Within PET-MAD-S 1.6 (machine-learned potential), ordered AlP0.5As0.5 (space group P-4m2) (shear strain of +5.4% between the [100] and [001] directions) is found to have an E_strain of 11.55 meV per atom and a σ_shear of 3.138 GPa.
Within PET-OMat-S (machine-learned potential), TiNiSi2 (space group P4/mmm) ((001) biaxial strain, ε = +1%) is found to have an E_strain of 1.674 meV per atom and a mean biaxial stress (tension positive) of 2.011 GPa.
Within Tersoff (force field), zincite (ZnO) (-0.5% uniaxial strain parallel to [11-20]) is found to have an E_strain of 0.138 meV per atom and a stress along the uniaxial loading direction (positive for tension) of -0.790 GPa.
Be2Zn2STe3 (space group Cm) ((001) biaxial strain, ε = +2%) was studied in PBEsol, where its E_strain equals 5.634 meV per atom and its mean biaxial stress (tension positive) equals 2.011 GPa.
Within non-SCC DFTB (tight binding), alpha-quartz SiO2 (space group P3_121) ((0001) biaxial strain, ε = -2%) is found to have an E_strain of 2.419 meV per atom and a mean biaxial stress (tension positive) of -1.655 GPa.
InGaAlP3 (space group P3m1) (-1% biaxial strain in the (0001) plane) was studied in GFN1-xTB (tight binding), where its E_strain equals 2.129 meV per atom and its mean biaxial stress (tension positive) equals -1.466 GPa.
TiCoSi (space group Pnma) (+3% uniaxial strain parallel to [010]) was studied in PET-MAD-S 1.6 (machine-learned potential), where its E_strain equals 5.878 meV per atom and its stress along the uniaxial loading direction (positive for tension) equals 5.145 GPa.
Within MACE-MPA-0 (machine-learned potential), PtPd2NiSi4 (space group Pm) (+1.5% uniaxial strain parallel to [010]) is found to have an E_strain of 0.765 meV per atom and a stress along the uniaxial loading direction (positive for tension) of 1.148 GPa.
Within PET-OMat-S+D3(BJ) (machine-learned potential), rock-salt ScN (space group Fm-3m) ((001) biaxial strain, ε = +2.4%) is found to have an E_strain of 17.09 meV per atom and a mean biaxial stress (tension positive) of 9.598 GPa.
In2AlAsSb2 (space group Imm2) ((100) biaxial strain, ε_∥ = +3.6%, ε_⊥ = 0) was studied in r²SCAN, where its E_strain equals 28.32 meV per atom and its mean biaxial stress (tension positive) equals 3.776 GPa.
In2AlGaO6 (space group Cm) ((001) biaxial strain, ε = -1.6%) was studied in PET-OMAD-S (machine-learned potential), where its E_strain equals 2.866 meV per atom and its mean biaxial stress (tension positive) equals -2.566 GPa.
Mg2PtO4 (space group Imma) (-1.5% uniaxial strain parallel to [001]) was studied in PET-MAD-S 1.6 (machine-learned potential), where its E_strain equals 0.730 meV per atom and its stress along the uniaxial loading direction (positive for tension) equals -1.343 GPa.
LaInO3 (space group R-3c) ([0001] axis strained by +2%, remaining dimensions unchanged) was studied in MACE-MPA-0 (machine-learned potential), where its E_strain equals 3.167 meV per atom and its stress along the uniaxial loading direction (positive for tension) equals 3.459 GPa.
ordered HgSe0.5Te0.5 (space group P-4m2) (shear strain of +3.6% between the [110] and [001] directions) was studied in WC, where its E_strain equals 2.253 meV per atom and its σ_shear equals 0.651 GPa.
ordered Ga0.75Al0.25As (space group Pm) ((001) biaxial strain, ε_∥ = +2%, ε_⊥ = 0) was studied in PBEsol (remark: doubtful), where its E_strain equals 9.616 meV per atom.
Within r²SCAN, ordered Cs0.5K0.5Br (space group P-3m1) ((0001) biaxial strain, ε = -0.75%) is found to have an E_strain of 0.403 meV per atom and a mean biaxial stress (tension positive) of -0.164 GPa.
Within PET-OMat-S (machine-learned potential), ordered W0.25Mo0.75 (space group C2/m) ((010) biaxial strain, ε_∥ = -1.5%, ε_⊥ = 0) is found to have an E_strain of 13.87 meV per atom and a mean biaxial stress (tension positive) of -9.718 GPa.
ordered Mo0.5W0.5S2 (space group P-6m2) ((0001) biaxial strain, ε = -1%) was studied in PET-OMat-S+D3(BJ) (machine-learned potential), where its E_strain equals 3.144 meV per atom and its mean biaxial stress (tension positive) equals -2.871 GPa.
Ba3ZrTi2O9 (space group Pmm2) (+1% uniaxial strain parallel to [001]) was studied in PBEsol, where its E_strain equals 0.519 meV per atom and its stress along the uniaxial loading direction (positive for tension) equals 1.478 GPa.
Within EAM (force field), TiAl (space group P-6m2) ((0001) biaxial strain, ε = -1%) is found to have an E_strain of 2.075 meV per atom and a mean biaxial stress (tension positive) of -2.048 GPa.
Sr2TiMnO6 (space group Fm-3m) (shear strain of +3.6% between the [001] and [110] directions) was studied in MACE-MPA-0+D3(BJ) (machine-learned potential), where its E_strain equals 4.662 meV per atom and its σ_shear equals 3.593 GPa.
BaMn2Sb2 (space group I4/mmm) (-1.2% uniaxial strain parallel to [110]) was studied in MACE-MPA-0 (machine-learned potential) (remark: not the ground state), where its E_strain equals 0.501 meV per atom and its stress along the uniaxial loading direction (positive for tension) equals -0.513 GPa.
Within EAM (force field), Co2NiCu (space group R3m) ((10-10) biaxial strain, ε = +1.6%) is found to have an E_strain of 4.463 meV per atom and a mean biaxial stress (tension positive) of 3.828 GPa.
Within PBEsol, C15 Laves phase BaPd2 (space group Fd-3m) ((001) biaxial strain, ε_∥ = +2.4%, ε_⊥ = 0) is found to have an E_strain of 12.36 meV per atom and a mean biaxial stress (tension positive) of 4.003 GPa.
Sc4Al3N7 (space group R-3m) ((0001) biaxial strain, ε_∥ = -4.5%, ε_⊥ = 0) was studied in PET-MAD-S 1.6 (machine-learned potential), where its E_strain equals 80.15 meV per atom and its mean biaxial stress (tension positive) equals -31.80 GPa.
Within r²SCAN, CaCdGeP2 (space group P6_3mc) (+2% uniaxial strain parallel to [11-20]) is found to have an E_strain of 2.389 meV per atom and a stress along the uniaxial loading direction (positive for tension) of 1.629 GPa.
Within RPBE, cubic perovskite KMgF3 (space group Pm-3m) ((110) biaxial strain, ε = -0.5%) is found to have an E_strain of 0.365 meV per atom and a mean biaxial stress (tension positive) of -0.623 GPa.
Within PET-MAD-S 1.6 (machine-learned potential), T-La2CuO4 (space group I4/mmm) (-1% uniaxial strain along [001]) is found to have an E_strain of 0.890 meV per atom and a stress along the uniaxial loading direction (positive for tension) of -2.109 GPa.
β-NaHSO4 (shear strain of +1.2% between the [100] and [010] directions) was studied in r²SCAN, where its E_strain equals 0.134 meV per atom and its σ_shear equals 0.302 GPa.
Within PET-OMAD-S (machine-learned potential), ordered Sn0.3Si0.7 (space group R3m) (+2% uniaxial strain parallel to [11-20]) is found to have an E_strain of 2.380 meV per atom and a stress along the uniaxial loading direction (positive for tension) of 1.630 GPa.
Within PBEsol, ordered W0.5Mo0.5O3 (space group P2_1) (+3% uniaxial strain parallel to [100]) is found to have an E_strain of 3.691 meV per atom and a stress along the uniaxial loading direction (positive for tension) of 2.836 GPa.
2H delafossite AgInO2 ((0001) biaxial strain, ε_∥ = -3%, ε_⊥ = 0) was studied in PBE, where its E_strain equals 21.25 meV per atom and its mean biaxial stress (tension positive) equals -7.573 GPa.